Crystal, Case, Theory, Remark, Result
SiO2 on the polar faces of 4H-SiC, "Si vacancy with added 3 H (charge 0; spin moment 1 μB; 3.1 Å into the 4H-SiC from the interface at the Si face (0001) of 4H-SiC; nearest its centre are H at 1.0 Å, H at 1.0 Å and H at 1.1 Å) in a stack", PBEsol on HSE06 geometries, atoms' shifts narrowly missed their lab check; one small model of the interface, "initial-state Si 2p binding-energy shift caused by the defect (mean over 4 atoms 3.2 Å from the defect's centre, the lower in value of 2 sorts there) -0.10 eV; initial-state Si 2p binding-energy shift caused by the defect (one atom 3.2 Å from the defect's centre, the higher in value of 2 sorts there) -0.04 eV; initial-state Si 2p binding-energy shift caused by the defect (one atom 3.3 Å from the defect's centre) -0.12 eV; initial-state C 1s binding-energy shift caused by the defect (one atom 3.3 Å from the defect's centre) 0.15 eV; initial-state C 1s binding-energy shift caused by the defect (mean over 3 atoms 3.7 Å from the defect's centre) 0.04 eV"
SiO2 on (111) silicon, "Si dangling bond (backed by three Si, a centre of the Pb family) (charge -1; 0.7 Å into the Si from the interface; nearest its centre are Si at 0.0 Å, Si at 2.3 Å and Si at 2.3 Å) in a stack", PBEsol on HSE06 geometries, atoms' shifts narrowly missed their lab check; one small model of the interface, initial-state Si 2p binding-energy shift caused by the defect (mean over 2 atoms 3.7 Å from the defect's centre) -0.40 eV; initial-state O 1s binding-energy shift caused by the defect (one atom 3.8 Å from the defect's centre) -0.39 eV; initial-state Si 2p binding-energy shift caused by the defect (mean over 2 atoms 3.8 Å from the defect's centre) -0.36 eV; initial-state Si 2p binding-energy shift caused by the defect (mean over 2 atoms 3.9 Å from the defect's centre) -0.36 eV; initial-state O 1s binding-energy shift caused by the defect (one atom 3.9 Å from the defect's centre) -0.33 eV; initial-state Si 2p binding-energy shift caused by the defect (mean over 2 atoms 4.0 Å from the defect's centre) -0.40 eV
amorphous SiO2 between TiN(001) electrodes with 1.7 more O per nm², "O vacancy (2.0 Å into the amorphous SiO2 from the electrode's outer plane; nearest its centre are Si at 1.3 Å, Si at 1.4 Å and Ti at 2.2 Å) in a stack", PBEsol on r2SCAN geometries, atoms' shifts narrowly missed their lab check; one small model of the interface, "initial-state Si 2p binding-energy shift caused by the defect (one atom 1.3 Å from the defect's centre) -0.19 eV; initial-state Si 2p binding-energy shift caused by the defect (one atom 1.4 Å from the defect's centre) -0.23 eV; initial-state Ti 2p binding-energy shift caused by the defect (one atom 2.2 Å from the defect's centre) -0.15 eV; initial-state O 1s binding-energy shift caused by the defect (one atom 2.3 Å from the defect's centre) 0.01 eV; initial-state O 1s binding-energy shift caused by the defect (one atom 2.4 Å from the defect's centre, the lower in value of 2 sorts there) -0.05 eV; initial-state O 1s binding-energy shift caused by the defect (one atom 2.4 Å from the defect's centre, the higher in value of 2 sorts there) 0.12 eV"
SiO2 with an underlying Si3N4 layer, "Si dangling bond (backed by two N and one O) with added O (charge -1; 0.1 Å into the amorphous Si3N4 from the interface; nearest its centre are O at 0.8 Å, Si at 0.8 Å and O at 2.0 Å) in a stack", PBEsol on HSE06 geometries, atoms' shifts narrowly missed their lab check; one small model of the interface; a lower structure may be missing, initial-state Si 2p binding-energy shift caused by the defect (one atom 0.8 Å from the defect's centre) 0.09 eV; initial-state O 1s binding-energy shift caused by the defect (one atom 2.0 Å from the defect's centre) -0.16 eV; initial-state N 1s binding-energy shift caused by the defect (one atom 2.1 Å from the defect's centre) -0.21 eV; initial-state N 1s binding-energy shift caused by the defect (one atom 2.2 Å from the defect's centre) -0.08 eV; initial-state Si 2p binding-energy shift caused by the defect (one atom 2.2 Å from the defect's centre) -0.90 eV; initial-state O 1s binding-energy shift caused by the defect (one atom 2.7 Å from the defect's centre) -0.53 eV
Si3N4 on the polar faces of GaN, "Si dangling bond (backed by three N) with added OH (charge 0; 1.4 Å into the amorphous Si3N4 from the interface at the N face (000-1) of GaN; nearest its centre are O at 0.5 Å, H at 1.0 Å and Si at 1.3 Å) in a stack", PBEsol on HSE06 geometries, atoms' shifts narrowly missed their lab check; one small model of the interface, initial-state Si 2p binding-energy shift caused by the defect (mean over 2 atoms 3.1 Å from the defect's centre) 0.04 eV; initial-state N 1s binding-energy shift caused by the defect (one atom 3.1 Å from the defect's centre) 0.17 eV; initial-state Ga 2p binding-energy shift caused by the defect (one atom 3.1 Å from the defect's centre) -0.08 eV; initial-state N 1s binding-energy shift caused by the defect (one atom 3.2 Å from the defect's centre) -0.27 eV; initial-state Si 2p binding-energy shift caused by the defect (one atom 3.2 Å from the defect's centre) 0.03 eV; initial-state Ga 2p binding-energy shift caused by the defect (one atom 3.5 Å from the defect's centre) -0.03 eV
HfO2/SiO2 bilayer on (001) silicon, "interstitial H (charge +1; 0.9 Å into the Si from the Si/SiO2 interface at the channel's upper face; nearest its centre are H at 0.0 Å, Si at 1.6 Å and Si at 1.6 Å) in a stack", PBEsol on HSE06 geometries, atoms' shifts narrowly missed their lab check; one small model of the interface, "initial-state Si 2p binding-energy shift caused by the defect (one atom 3.4 Å from the defect's centre) 0.41 eV; initial-state O 1s binding-energy shift caused by the defect (one atom 3.6 Å from the defect's centre) 0.35 eV; initial-state O 1s binding-energy shift caused by the defect (one atom 3.8 Å from the defect's centre) 0.31 eV; initial-state Si 2p binding-energy shift caused by the defect (one atom 3.9 Å from the defect's centre) 0.43 eV; initial-state Si 2p binding-energy shift caused by the defect (one atom 4.0 Å from the defect's centre, the lower in value of 2 sorts there) 0.27 eV"
HfO2 on (001) silicon, "Si dangling bond (backed by two Si and one O) (charge -1; 0.1 Å into the Si from the interface; nearest its centre are Si at 0.0 Å, O at 1.7 Å and Si at 2.4 Å) in a stack", PBEsol on HSE06 geometries, atoms' shifts narrowly missed their lab check; one small model of the interface, initial-state Si 2p binding-energy shift caused by the defect (one atom 0.0 Å from the defect's centre) -0.91 eV; initial-state O 1s binding-energy shift caused by the defect (one atom 1.7 Å from the defect's centre) -0.57 eV; initial-state Si 2p binding-energy shift caused by the defect (mean over 2 atoms 2.4 Å from the defect's centre) -0.42 eV; initial-state O 1s binding-energy shift caused by the defect (one atom 3.2 Å from the defect's centre) -0.08 eV; initial-state Si 2p binding-energy shift caused by the defect (one atom 3.3 Å from the defect's centre) -0.29 eV; initial-state O 1s binding-energy shift caused by the defect (one atom 3.5 Å from the defect's centre) -0.05 eV
HfO2/SiO2 on strained Si0.75Ge0.25(001) lattice-matched in plane to Si, "Si dangling bond (backed by two Ge and one O) with added S (charge 0; spin moment 1 μB; 0.8 Å into the amorphous SiO2 from the Si0.75Ge0.25/SiO2 interface at the channel's lower face; nearest its centre are Si at 1.0 Å, S at 1.0 Å and O at 2.3 Å) in a stack", PBEsol on HSE06 geometries, atoms' shifts narrowly missed their lab check; one small model of the interface; the alloy is an ordered stand-in, initial-state Si 2p binding-energy shift caused by the defect (one atom 1.0 Å from the defect's centre) -0.11 eV; initial-state O 1s binding-energy shift caused by the defect (one atom 2.3 Å from the defect's centre) -0.27 eV; initial-state Ge 2p binding-energy shift caused by the defect (one atom 3.0 Å from the defect's centre) -0.07 eV; initial-state Ge 2p binding-energy shift caused by the defect (one atom 3.1 Å from the defect's centre) -0.05 eV; initial-state O 1s binding-energy shift caused by the defect (one atom 3.5 Å from the defect's centre) -0.21 eV; initial-state O 1s binding-energy shift caused by the defect (one atom 3.7 Å from the defect's centre) -0.28 eV